Q: What does GGA-PBEsol give for MgCd3SeTe3 (Amm2)?
A: The reciprocal of the direction-averaged inverse hole effective mass is 0.212 m0, the shear modulus (VRH average) is 13.59 GPa, the Young's modulus E in the Hill approximation is 36.81 GPa, the ω_max(Γ) of the simulation cell is 265.3 cm⁻¹, the isotropic Poisson ratio (VRH) is 0.354 and the vL (polycrystal) is 3.374 km/s.

Q: What does DD-r2SCANH give for Mg2NF (R-3m)?
A: The theoretical VBM–CBM gap is 3.31 eV.